We ran GGA-PBEsol on the band of the rock of CH3 bonded to N (mixed with the rock of CH3 bonded to C; the higher in wavenumber of 2 such; 3 modes per cell) at the reacting site before the step O-H* + O-Hf(NEtMe)3* → (O)2Hf(NEtMe)2* + HNEtMe (earlier: Hf(NEtMe)4 binds at O-H and loses NEtMe as HNEtMe) on amorphous SiO2 surface with 4.1 OH groups per nm² (A_cell = 1.5 nm²) (remark: not checked against measurements; one small patch, and a learned potential made the glass; rough, from few k-points) and found that its total in-plane IR intensity per cell (both components added) is 190 km/mol.